| formula | symmetry | case | functional | result |
|---|---|---|---|---|
| GeTe2 (germanium ditelluride) | Fdd2 | +3% biaxial strain in the (001) plane | r2SCAN meta-GGA | energy relative to the unstrained cell 6.922 meV/atom; mean in-plane stress, positive in tension 0.934 GPa |
| InB4NAs4 | R3m | +2.4% biaxial strain in the (10-10) plane | vdW-DF2 | energy relative to the unstrained cell 13.04 meV/atom; mean in-plane stress, positive in tension 5.416 GPa |
| Al3N2P | P3m1 | +3% shear strain between [0001] and [11-20] | SevenNet-0 (machine-learned potential) | energy relative to the unstrained cell 1.764 meV/atom; shear stress 1.429 GPa |
| YInO3 (yttrium indate) | Pnma | +3% biaxial strain in the (001) plane | r2SCAN meta-GGA | energy relative to the unstrained cell 18.77 meV/atom; mean in-plane stress, positive in tension 7.462 GPa |
| ScSbO4 | Cmmm | +1.6% uniaxial strain along [010] | GGA-PBEsol | energy relative to the unstrained cell 2.319 meV/atom; uniaxial stress, positive in tension 4.170 GPa |
| SiC (carborundum) | Cmmm | +1.6% biaxial strain in the (001) plane, other dimensions held | PET-OMat-S+D3(BJ) (machine-learned potential) | energy relative to the unstrained cell 6.842 meV/atom; mean in-plane stress, positive in tension 4.550 GPa |
| cubic aluminium nitride | F-43m | -3% uniaxial strain along [110], other dimensions held | r2SCAN meta-GGA | energy relative to the unstrained cell 13.28 meV/atom; uniaxial stress, positive in tension -13.94 GPa |
| Ti2GaGe3 | Amm2 | +1.6% biaxial strain in the (001) plane | PET-OMAD-S (machine-learned potential) | energy relative to the unstrained cell 6.466 meV/atom; mean in-plane stress, positive in tension 4.026 GPa |
| MgZn2O3 | P3m1 | +1% biaxial strain in the (0001) plane | optB88-vdW | energy relative to the unstrained cell 1.591 meV/atom; mean in-plane stress, positive in tension 2.134 GPa |
| GeSiC | Imm2 | +3% uniaxial strain along [100], other dimensions held | GFN1-xTB (tight binding) | energy relative to the unstrained cell 9.682 meV/atom; uniaxial stress, positive in tension 6.679 GPa |
| Sr2CaO3 | P-3m1 | +1% biaxial strain in the (0001) plane, other dimensions held | rigid-ion Morse (force field) | energy relative to the unstrained cell 1.900 meV/atom; mean in-plane stress, positive in tension 1.880 GPa |
| chalcopyrite CdGeP2 | I-42d | -0.5% biaxial strain in the (001) plane | DFT-LDA | energy relative to the unstrained cell 0.409 meV/atom; mean in-plane stress, positive in tension -0.538 GPa |
| InAl2N3 | Imm2 | +1.2% biaxial strain in the (001) plane | r2SCAN meta-GGA | energy relative to the unstrained cell 2.437 meV/atom; mean in-plane stress, positive in tension 2.822 GPa |
| Hg4SSeTe2 | I-42m | +2.4% uniaxial strain along [110], other dimensions held | PBEsol0+SOC | energy relative to the unstrained cell 4.631 meV/atom; uniaxial stress, positive in tension 1.986 GPa |
| Si2Ge3C | Imm2 | +0.75% shear strain between [010] and [100] | HSEsol | energy relative to the unstrained cell 0.177 meV/atom; shear stress 0.431 GPa |
| In2BiSbS2 | Cm | -1% uniaxial strain along [010] | SevenNet-0+D3(BJ) (machine-learned potential) | energy relative to the unstrained cell 0.151 meV/atom; uniaxial stress, positive in tension -0.184 GPa |
| ZnS | P3m1 | +2% biaxial strain in the (11-20) plane, other dimensions held | r2SCAN meta-GGA | energy relative to the unstrained cell 8.641 meV/atom; mean in-plane stress, positive in tension 3.397 GPa |
| HfZrGe2O8 | I-4m2 | +0.8% biaxial strain in the (100) plane | r2SCAN meta-GGA | energy relative to the unstrained cell 2.264 meV/atom; mean in-plane stress, positive in tension 3.823 GPa |
| pyrite-type GeN2 | Pa-3 | +1% biaxial strain in the (001) plane | SevenNet-l3i5+D3(BJ) (machine-learned potential) | energy relative to the unstrained cell 2.830 meV/atom; mean in-plane stress, positive in tension 5.007 GPa |
| delafossite silver aluminium oxide | R-3m | -2.25% uniaxial strain along [1-100], other dimensions held | r2SCAN meta-GGA | energy relative to the unstrained cell 6.166 meV/atom; uniaxial stress, positive in tension -7.800 GPa |
| AlIn3NP3 | Cm | +2.4% shear strain between [100] and [010] | GFN1-xTB (tight binding) | energy relative to the unstrained cell 0.911 meV/atom; shear stress 0.543 GPa |
| CsAuMgTe2 | Cmme | +3% biaxial strain in the (010) plane, other dimensions held | r2SCAN meta-GGA | energy relative to the unstrained cell 7.155 meV/atom; mean in-plane stress, positive in tension 0.975 GPa |
| SrRhGa | P4/nmm | -0.75% biaxial strain in the (001) plane | MACE-MPA-0 (machine-learned potential) | energy relative to the unstrained cell 0.724 meV/atom; mean in-plane stress, positive in tension -0.631 GPa |
| In2Al4P3As3 | P3m1 | -2% biaxial strain in the (0001) plane | GGA-PBEsol | energy relative to the unstrained cell 9.184 meV/atom; mean in-plane stress, positive in tension -3.244 GPa |